Calculated properties

pre-reaction complex of the gas-phase oxidative addition IrCl₃ + H₂O → IrH(OH)Cl₃, S = 1 by ωB97X-D3(BJ) → O-H bond length (bond that breaks during the reaction) 0.97 Å, oxygen-hydrogen bond order from Mayer analysis for the bond that the reaction breaks 0.94, Ir–O distance (bond formed in the reaction) 2.09 Å, bond order (Mayer) of the Ir–O bond formed on going from reactants to products 0.42, Ir–H distance (bond formed in the reaction) 2.65 Å, bond order (Mayer) of the Ir–H bond formed on going from reactants to products 0.00
the gas-phase oxidative addition Pt(CH3)2(CO)2 + CH3OH → PtH(CH3O)(CH3)2(CO)2 by ωB97X-D3(BJ) (remark: the path may end in a higher isomer of the product) → interatomic distance of the former O–H bond in the product 3.65 Å, MBO(O···H) for the cleaved bond in the product 0.09, distance between the newly bonded Pt and O atoms in the product 2.08 Å, MBO of the newly formed Pt–O bond in the product 0.52, distance between the newly bonded Pt and H atoms in the product 1.58 Å, MBO of the newly formed Pt–H bond in the product 0.82
the gas-phase oxidative addition Co(CH2CHCH2)(CO)2 + CH3OH → CoH(CH2CHCH2)(CH3O)(CO)2 by ωB97X-D3(BJ) (remark: a species has a lower, rearranged form; the path may end in a higher isomer of the product) → interatomic distance of the former O–H bond in the product 3.42 Å, MBO(O···H) for the cleaved bond in the product 0.03, distance between the newly bonded Co and O atoms in the product 1.95 Å, MBO of the newly formed Co–O bond in the product 0.70, distance between the newly bonded Co and H atoms in the product 1.47 Å, MBO of the newly formed Co–H bond in the product 0.81